Simulation summary

crystal, system, method, remark, ¹⁷O NMR quadrupolar coupling parameter C_Q [MHz]
amorphous InGaZnO4 of low density (5.53 g/cm³), "O atom (bonded to 1 Ga and 2 Zn; to 1 Ga and 3 Zn without the defect; 3.02 Å from the defect) at an O vacancy holding one H (charge +1; as H on metal; the missing O was bonded to 1 Ga and 3 Zn; nearest metals Ga at 1.9 Å, Zn at 2.1 Å, Zn at 2.7 Å, Zn at 3.3 Å and Zn at 3.4 Å)", LAK on r2SCAN geometries, such values missed their lab check; a learned potential made the glass, 3.38